Q: What does r²SCAN give for TiCrN2 in P4/mmm (1 + 1 superlattice)?
A: The atomic volume is 9 Å³/atom.

Q: What does PBEsol+D3(BJ) give for a 2D form of InSbTe3 (remark: doubtful: it includes the strain energy of another functional's geometry)?
A: The formation energy per atom is 0.0 eV per atom.

Task: estimate the GGA-PBE result for trigonal Cs2Ca2Br3Cl3 in P-3m1, trigonal (2:2 superlattice).
Answer: formation energy per atom -2.2 eV per atom

Task: estimate the PBE+D3(BJ) result for a 2D form of Bi3N4 (two monolayers stacked with a 180° twist, nitrogen above bismuth).
Answer: density of electronic states g(E) within roughly 0.2 eV on either side of the Fermi level 0.568 states/eV per atom and bilayer E_bind per unit area 0.882 J m⁻²